* a-In–Ga–Zn–O with cation ratio In:Ga:Zn = 2:1:1, Zn atom (bonded to 4 O; 3.34 Å from the defect) at an O vacancy (charge +2; the missing O was bonded to 1 In and 2 Ga; nearest metals In at 2.0 Å, Ga at 2.6 Å, Ga at 2.7 Å, Zn at 3.1 Å and Zn at 3.3 Å): r²SCAN (remark: not checked against measurements; a learned potential made the glass; without the cell's charged background, about 0.2 eV higher per unit of positive charge; with the core hole its sign may differ) Zn 1s binding energy shift without final-state effects, relative to the Zn average in the defect-free film 0.17 eV, initial-state Zn 1s core-level shift (CLS) from the same atom's binding energy in the pristine structure 0.09 eV
* a-InGaZnO4 cooled at a rate of 270 × 10¹² K/s, Zn atom (bonded to 4 O; 2.84 Å from the defect) at interstitial H (charge +1; as a hydroxyl; nearest metals Zn at 2.6 Å, Ga at 2.7 Å, In at 2.7 Å, Zn at 2.7 Å and Zn at 2.8 Å): r²SCAN (remark: not checked against measurements; a learned potential made the glass; without the cell's charged background, about 0.2 eV higher per unit of positive charge; with the core hole its sign may differ) Zn 1s binding energy shift without final-state effects, relative to the Zn average in the defect-free film -0.40 eV, initial-state Zn 1s core-level shift (CLS) from the same atom's binding energy in the pristine structure 0.01 eV
* a-In–Ga–Zn–O with cation ratio In:Ga:Zn = 1:3:2, Zn atom (with a share of the trapped electrons; neighbours O at 1.92, 1.92 and 1.98 Å; nearest metal Ga at 2.51 Å; 4.36 Å from the defect) at an O vacancy holding one H (charge -1; as H on metal; the missing O was bonded to 2 In, 1 Ga and 1 Zn; nearest metals In at 2.0 Å, In at 2.2 Å, Ga at 2.2 Å, Zn at 2.3 Å and Ga at 3.5 Å): r²SCAN (remark: not checked against measurements; a learned potential made the glass; metals trap two of the electrons, and in HSE06 such forms are almost never as stable as charge +1; without the cell's charged background, about 0.2 eV higher per unit of positive charge; with the core hole its sign may differ) Zn 1s binding energy shift without final-state effects, relative to the Zn average in the defect-free film 0.95 eV, initial-state Zn 1s core-level shift (CLS) from the same atom's binding energy in the pristine structure 1.59 eV
* amorphous In-Ga-Zn oxide (In:Ga:Zn = 3:1:2), Zn atom (neighbours O at 1.93, 1.93, 2.05 and 2.15 Å; nearest metal In at 3.10 Å), defect-free, quenched sample 3: r²SCAN (remark: not checked against measurements; a learned potential made the glass) Zn 1s binding energy shift without final-state effects, relative to the Zn average in the defect-free film 0.12 eV
* amorphous In-Ga-Zn oxide (In:Ga:Zn = 5:1:6), Zn atom (bonded to 4 O; 3.40 Å from the defect) at an O vacancy holding two H (charge +2; as one H on metal and a hydroxyl; the missing O was bonded to 3 In; nearest metals In at 2.0 Å, In at 2.3 Å, In at 2.6 Å, In at 2.9 Å and In at 3.3 Å): r²SCAN (remark: not checked against measurements; a learned potential made the glass; without the cell's charged background, about 0.2 eV higher per unit of positive charge; with the core hole its sign may differ) Zn 1s binding energy shift without final-state effects, relative to the Zn average in the defect-free film 0.14 eV, initial-state Zn 1s core-level shift (CLS) from the same atom's binding energy in the pristine structure -0.04 eV
* non-crystalline In-Zn oxide of metal composition In:Zn = 1:5, Zn atom (bonded to 4 O; 2.98 Å from the defect) at interstitial H (charge +1; as a hydroxyl; nearest metals Zn at 2.4 Å, Zn at 2.5 Å, Zn at 2.6 Å, Zn at 2.6 Å and Zn at 2.7 Å): r²SCAN (remark: not checked against measurements; a learned potential made the glass; includes a lasting rearrangement of the glass; without the cell's charged background, about 0.2 eV higher per unit of positive charge; with the core hole its sign may differ) Zn 1s binding energy shift without final-state effects, relative to the Zn average in the defect-free film -0.50 eV, initial-state Zn 1s core-level shift (CLS) from the same atom's binding energy in the pristine structure 0.01 eV
* non-crystalline In-Zn oxide of metal composition In:Zn = 1:2, Zn atom (bonded to 4 O; 3.47 Å from the defect) at interstitial H (charge -1; as a hydroxyl; nearest metals Zn at 2.5 Å, Zn at 2.5 Å, Zn at 2.7 Å, In at 2.9 Å and Zn at 3.1 Å): r²SCAN (remark: not checked against measurements; a learned potential made the glass; it may ionize in a larger cell; metals trap two of the electrons, and in HSE06 such forms are almost never as stable as charge +1; includes a lasting rearrangement of the glass; without the cell's charged background, about 0.2 eV higher per unit of positive charge; with the core hole its sign may differ) Zn 1s binding energy shift without final-state effects, relative to the Zn average in the defect-free film -0.10 eV, initial-state Zn 1s core-level shift (CLS) from the same atom's binding energy in the pristine structure -0.04 eV
* a-In–Ga–Zn–O with cation ratio In:Ga:Zn = 1:1:2, Zn atom (bonded to 4 O; 2.41 Å from the defect) at an O vacancy (charge 0; the missing O was bonded to 2 Ga and 1 Zn; nearest metals Ga at 1.6 Å, Ga at 1.6 Å, Zn at 2.4 Å, Zn at 3.2 Å and Zn at 3.6 Å): r²SCAN (remark: not checked against measurements; a learned potential made the glass; with the core hole its sign may differ) Zn 1s binding energy shift without final-state effects, relative to the Zn average in the defect-free film 0.54 eV, initial-state Zn 1s core-level shift (CLS) from the same atom's binding energy in the pristine structure 0.62 eV
* a-In–Ga–Zn–O with cation ratio In:Ga:Zn = 3:1:1, Zn atom (bonded to 4 O; 3.85 Å from the defect) at interstitial H (charge -1; as H on metal; nearest metals In at 1.9 Å, In at 1.9 Å, Ga at 2.7 Å, Zn at 3.0 Å and Zn at 3.0 Å): r²SCAN (remark: not checked against measurements; a learned potential made the glass; usually not the lowest form at this charge; includes a lasting rearrangement of the glass; without the cell's charged background, about 0.2 eV higher per unit of positive charge; with the core hole its sign may differ) Zn 1s binding energy shift without final-state effects, relative to the Zn average in the defect-free film 0.46 eV, initial-state Zn 1s core-level shift (CLS) from the same atom's binding energy in the pristine structure 0.07 eV
* amorphous In-Ga-Zn oxide (In:Ga:Zn = 2:1:2), Zn atom (bonded to 3 O; to 4 O without the defect; 2.55 Å from the defect) at an O vacancy holding one H (charge +1; as H on metal; the missing O was bonded to 2 In and 2 Zn; nearest metals In at 2.1 Å, In at 2.3 Å, Zn at 2.5 Å, Zn at 3.1 Å and In at 3.7 Å): r²SCAN (remark: not checked against measurements; a learned potential made the glass; without the cell's charged background, about 0.2 eV higher per unit of positive charge; with the core hole its sign may differ) Zn 1s binding energy shift without final-state effects, relative to the Zn average in the defect-free film 0.76 eV, initial-state Zn 1s core-level shift (CLS) from the same atom's binding energy in the pristine structure 0.71 eV
* amorphous Ga-Zn oxide (Ga:Zn = 1:2), Zn atom (bonded to 4 O; 3.96 Å from the defect) at interstitial H (charge -1; as a hydroxyl; nearest metals Zn at 2.5 Å, Zn at 2.7 Å, Zn at 2.8 Å, Ga at 2.9 Å and Ga at 3.0 Å): r²SCAN (remark: not checked against measurements; a learned potential made the glass; it may ionize in a larger cell; metals trap two of the electrons, and in HSE06 such forms are almost never as stable as charge +1; without the cell's charged background, about 0.2 eV higher per unit of positive charge; with the core hole its sign may differ) Zn 1s binding energy shift without final-state effects, relative to the Zn average in the defect-free film -0.49 eV, initial-state Zn 1s core-level shift (CLS) from the same atom's binding energy in the pristine structure -0.31 eV
* a-In–Ga–Zn–O with cation ratio In:Ga:Zn = 5:1:3, Zn atom (bonded to 4 O; to 5 O without the defect; 2.05 Å from the defect) at an O vacancy (charge +2; the missing O was bonded to 2 In and 1 Zn; nearest metals Zn at 2.0 Å, In at 2.4 Å, In at 2.5 Å, In at 3.4 Å and In at 3.5 Å): r²SCAN (remark: not checked against measurements; a learned potential made the glass; without the cell's charged background, about 0.2 eV higher per unit of positive charge; with the core hole its sign may differ) Zn 1s binding energy shift without final-state effects, relative to the Zn average in the defect-free film 0.16 eV, initial-state Zn 1s core-level shift (CLS) from the same atom's binding energy in the pristine structure 0.43 eV
* amorphous In-Ga-Zn oxide (In:Ga:Zn = 4:2:3), Zn atom (with a share of the trapped electrons; neighbours O at 1.86, 2.00 and 2.21 Å; nearest metal In at 2.60 Å; 1.64 Å from the defect) at an O vacancy holding one H (charge -1; as H on metal; the missing O was bonded to 1 In, 1 Ga and 2 Zn; nearest metals Zn at 1.6 Å, In at 2.0 Å, In at 2.2 Å, Zn at 2.3 Å and Ga at 3.0 Å): r²SCAN (remark: not checked against measurements; a learned potential made the glass; it may ionize in a larger cell; metals trap two of the electrons, and in HSE06 such forms are almost never as stable as charge +1; without the cell's charged background, about 0.2 eV higher per unit of positive charge; with the core hole its sign may differ) Zn 1s binding energy shift without final-state effects, relative to the Zn average in the defect-free film 0.99 eV, initial-state Zn 1s core-level shift (CLS) from the same atom's binding energy in the pristine structure 0.91 eV
* amorphous In-Ga-Zn oxide (In:Ga:Zn = 1:3:6), Zn atom (bonded to 4 O; 3.75 Å from the defect) at an O vacancy (charge +2; the missing O was bonded to 1 In, 2 Ga and 1 Zn; nearest metals Zn at 2.3 Å, In at 2.6 Å, Ga at 2.8 Å, Ga at 2.9 Å and Ga at 3.1 Å): r²SCAN (remark: not checked against measurements; a learned potential made the glass; without the cell's charged background, about 0.2 eV higher per unit of positive charge; with the core hole its sign may differ) Zn 1s binding energy shift without final-state effects, relative to the Zn average in the defect-free film 0.31 eV, initial-state Zn 1s core-level shift (CLS) from the same atom's binding energy in the pristine structure 0.08 eV
* non-crystalline Ga-Zn oxide of metal composition Ga:Zn = 1:5, Zn atom (bonded to 4 O; 2.79 Å from the defect) at interstitial H (charge -1; as H on metal; nearest metals Ga at 1.6 Å, Zn at 2.0 Å, Zn at 2.8 Å, Zn at 2.9 Å and Zn at 3.1 Å): r²SCAN (remark: not checked against measurements; a learned potential made the glass; usually not the lowest form at this charge; includes a lasting rearrangement of the glass; without the cell's charged background, about 0.2 eV higher per unit of positive charge; with the core hole its sign may differ) Zn 1s binding energy shift without final-state effects, relative to the Zn average in the defect-free film -0.71 eV, initial-state Zn 1s core-level shift (CLS) from the same atom's binding energy in the pristine structure 0.01 eV
* amorphous In-Zn oxide (In:Zn = 1:3), Zn atom (bonded to 4 O; 3.35 Å from the defect) (the lower in shift of 2 such) at an O vacancy (charge +2; the missing O was bonded to 1 In and 3 Zn; nearest metals Zn at 1.7 Å, In at 2.0 Å, Zn at 2.6 Å, Zn at 3.1 Å and Zn at 3.2 Å): r²SCAN (remark: not checked against measurements; a learned potential made the glass; without the cell's charged background, about 0.2 eV higher per unit of positive charge; with the core hole its sign may differ) Zn 1s binding energy shift without final-state effects, relative to the Zn average in the defect-free film -0.09 eV, initial-state Zn 1s core-level shift (CLS) from the same atom's binding energy in the pristine structure -0.04 eV
* a-In–Ga–Zn–O with cation ratio In:Ga:Zn = 2:1:3, Zn atom (bonded to 4 O; 3.68 Å from the defect) at interstitial H (charge -1; as a hydroxyl; nearest metals Zn at 2.4 Å, Zn at 2.5 Å, In at 2.6 Å, In at 2.6 Å and In at 2.7 Å): r²SCAN (remark: not checked against measurements; a learned potential made the glass; metals trap two of the electrons, and in HSE06 such forms are almost never as stable as charge +1; includes a lasting rearrangement of the glass; without the cell's charged background, about 0.2 eV higher per unit of positive charge; with the core hole its sign may differ) Zn 1s binding energy shift without final-state effects, relative to the Zn average in the defect-free film -0.25 eV, initial-state Zn 1s core-level shift (CLS) from the same atom's binding energy in the pristine structure -0.07 eV
* a-In–Ga–Zn–O with cation ratio In:Ga:Zn = 1:1:4, Zn atom (bonded to 5 O; 3.72 Å from the defect) at an O vacancy holding two H (charge 0; as two H on metals; the missing O was bonded to 2 Ga and 1 Zn; nearest metals Zn at 1.9 Å, Ga at 1.9 Å, Ga at 2.1 Å, Ga at 3.0 Å and Ga at 3.1 Å): r²SCAN (remark: not checked against measurements; a learned potential made the glass; includes a lasting rearrangement of the glass; with the core hole its sign may differ) Zn 1s binding energy shift without final-state effects, relative to the Zn average in the defect-free film -0.15 eV, initial-state Zn 1s core-level shift (CLS) from the same atom's binding energy in the pristine structure -0.02 eV